At the r²SCAN+U level, trigonal HgMnO6Te(0001) surface in P312, trigonal shows an ionization potential of 7.05 eV. At the r²SCAN level, monoclinic InO4Ta(010) surface shows an ionization potential of 7.30 eV. According to r²SCAN, the (21-31) surface of Mn3TeO6 in R-3 has an ionization potential of 4.78 eV. At the r²SCAN+U level, Ga2Mn3O12Si3 garnet(110) surface shows an ionization potential of 5.18 eV. At the r²SCAN+rVV10 level, monoclinic AlRb6Sb3(10-1) surface in P21/m, monoclinic shows an ionization potential of 1.92 eV. At the r²SCAN level, the (110) surface of CdZn26O27 in F-43m shows an ionization potential of 6.09 eV. At the r²SCAN level, alpha-quartz-type AsGaO4(01-12) surface in P3121, trigonal shows an ionization potential of 8.21 eV. At the r²SCAN+rVV10 level, the (100) surface of MgAl2Se4 in I-4 shows an ionization potential of 6.20 eV. At the r²SCAN level, tetragonal GeO5Sr3(100) surface in I4cm, tetragonal shows an ionization potential of 2.34 eV. At the r²SCAN level, orthorhombic BaO3(010) surface in Aea2, orthorhombic shows an ionization potential of 4.65 eV. According to r²SCAN+rVV10, monoclinic S3SbSc(001) surface in P21/m, monoclinic has an ionization potential of 5.78 eV. According to r²SCAN, the (100) surface of Cu2SnSe2S in Cmc21 has an ionization potential of 4.87 eV. According to r²SCAN+U+rVV10, triclinic CuO8P2V(001) surface in P-1, triclinic has an ionization potential of 6.52 eV. According to r²SCAN+rVV10, rhombohedral CsO3Sb(0001) surface in R-3, rhombohedral has an ionization potential of 3.84 eV. According to r²SCAN, orthorhombic K2PdS2(011) surface in Immm, orthorhombic has an ionization potential of 3.38 eV. At the r²SCAN level, hexagonal AsCaCu(10-12) surface in P63/mmc, hexagonal shows an ionization potential of 3.39 eV. When SnO2 (P42/mnm) is measured, the ionisation energy is 8.6 eV. At the r²SCAN level, the (111) surface of pyrite-type SnO2 in Pa-3 shows an ionization potential of 8.02 eV. According to r²SCAN, rhombohedral HfMgO3(11-20) surface in R3c, rhombohedral has an ionization potential of 6.81 eV. At the r²SCAN+rVV10 level, tetragonal MoO6Sc2(110) surface in P42/mnm, tetragonal shows an ionization potential of 7.30 eV. At the r²SCAN level, the (0001) surface of RbGeIO6 in P312 shows an ionization potential of 5.14 eV. At the r²SCAN level, monoclinic S2Y(112) surface in P21/c, monoclinic shows an ionization potential of 4.91 eV. According to r²SCAN, orthorhombic Ag2GeSe4Sr(010) surface in I222, orthorhombic has an ionization potential of 5.35 eV. According to r²SCAN, the (001) surface of SrIn2S4 in Imma has an ionization potential of 6.44 eV. According to r²SCAN+rVV10, monoclinic Ag3CsTe2(001) surface in C2/m, monoclinic has an ionization potential of 2.35 eV. At the r²SCAN level, orthorhombic MgO4SnZn(110) surface in Imma, orthorhombic shows an ionization potential of 6.33 eV. At the r²SCAN level, beta-N2SZr2(0001) surface shows an ionization potential of 6.75 eV. Measurements on CSi (phase not stated) find an ionisation energy of 6.5 eV (approximate value). At the r²SCAN level, 2H-CSi(10-10) surface shows an ionization potential of 5.75 eV. According to r²SCAN, monoclinic Ba3MoO6(11-3) surface in P21/c, monoclinic has an ionization potential of 5.23 eV. At the r²SCAN level, orthorhombic O7SeTe2(010) surface in Pmn21, orthorhombic shows an ionization potential of 8.39 eV. At the r²SCAN+rVV10 level, tetragonal ordered InSb0.5As0.5(112) surface in P-4m2, tetragonal shows an ionization potential of 4.87 eV. According to r²SCAN+rVV10, orthorhombic AsInTeZn(010) surface in Pmn21, orthorhombic has an ionization potential of 5.20 eV. According to r²SCAN, the (101) surface of K3Ta(O2)4 in I-42m has an ionization potential of 4.19 eV.